## cubic KMnF₃
r2SCAN+U results
net moment per magnetic atom with spins free to turn: 0.00 μB

## InCrO₃ (space group #161)
r2SCAN+U results
calculated least direct gap: 2.60 eV

## CsKHgCl₄ (space group #40)
r2SCAN+rVV10 results
volume: 34 Å³ per atom

## GdBi₂O₄Br (space group #123)
r2SCAN+rVV10 results
calculated band gap: 1.7 eV

## double perovskite NaBa₂IO₆
PBE results
energy of formation: -1.8 eV per atom

## Sc₂W₁₅Au₃ (space group #123)
PBE results
density: 16.91 g/cm³
energy above competing phases: 143 meV/atom
cohesive energy: 7.23 eV/atom
states at Fermi level: 0.64 per eV per atom

## NaPd₂AlO₆ (space group #146)
r2SCAN+rVV10 results
shear modulus: 73 GPa
Young's modulus: 192 GPa

## LiMnO(PO₄) (space group #2)
r2SCAN+U fit to orders, Monte Carlo results
Néel temperature by the fit to orders: 61 K

## ZnIr₂Te₂Se₂ (space group #109)
r2SCAN results
energy of formation: -0.4 eV per atom

## Os2MnSi (space group Fm-3m)
r2SCAN results
energy of formation: -0.3 eV per atom

## CePtSi₂ (space group #63)
r2SCAN results
energy of formation: -1.1 eV per atom

## Cr₂WN₄ (space group #227)
PBE results
net moment: 0.0 μB per atom